Computed values

PBEsol gives the (101) surface of V8W in I4/mmm (8.5 Å film) a work function of 3.97 eV.
PET-OMat-S (machine-learned potential) gives the (0 1 0) Ti$_{2}$Nb$_{2}$CN$_{3}$ surface in C2/m, monoclinic (7.6 Å film) a surface energy of 2.49 J/m².
HSE06 predicts that a (1 1 0) slab of neodymium nitride (NdN) in Fm-3m, cubic (3.5 Å film) (remark: doubtful: it includes the strain energy of another functional's geometry) has a surface energy of 0.98 J/m².
HSE06 gives the (1 1 0) SrTl surface in Pm-3m, cubic (17.0 Å film) (remark: doubtful: it includes the strain energy of another functional's geometry) a surface energy of 0.52 J/m².
TM gives an indium-for-gallium substitution (InGa) in Ba$_{3}$Ga$_{2}$Al$_{3}$ in P6$_{3}$/mmc, hexagonal (1 in 8) (remark: doubtful: it includes the strain energy of another functional's geometry) a substitution energy of 0.18 eV.
r2SCAN gives a neutral tantalum vacancy (VTa) in iron(II) tantalate (FeTa$_{2}$O$_{6}$) in C2/m, monoclinic (36-atom cell, from the pure elements) (remark: doubtful: it includes the strain energy of another functional's geometry) a defect formation energy of 8.66 eV.
HSEsol predicts that Cd$_{3}$O$_{2}$S in Cc, monoclinic has a calculated band gap of 1.04 eV.
HSE06 predicts that the (10-10) 2H delafossite cuprous aluminate surface (12.3 Å film) has a calculated smallest direct gap of 3.618 eV.
LDA predicts that a nanosheet of MgV$_{2}$Cl$_{6}$ in C2/m, monoclinic (2 layers) (remark: not the ground state) has a largest spin moment on one atom of 2.822 μB.
HSE06 predicts that Ag substituting for In in SrMg2PtIn in I4mm (1 in 5) has a density of states within about 0.4 eV of the Fermi level of 0.434 states/eV per atom.
MS0 predicts that a fluorine-for-oxygen substitution (FO) (5-fold site) in RbLiCrO$_{4}$ in P31c, trigonal (4.17% F) (remark: doubtful: the run may have ended in a false, metastable or unconverged electronic or spin state) has a calculated widest gap near the Fermi level of 2.333 eV and a calculated gap between filled and empty levels of 0.000 eV.
In experiments on undoped Mg2SiO4 (forsterite, Pnma), the band gap is 8.4 eV (single crystal). HSE06 predicts that a hafnium-for-magnesium substitution (HfMg) in magnesium orthosilicate (Mg$_{2}$SiO$_{4}$) in Fd-3m, cubic (1 in 8) has a calculated widest gap near the Fermi level of 4.838 eV and a calculated gap between filled and empty levels of 1.846 eV.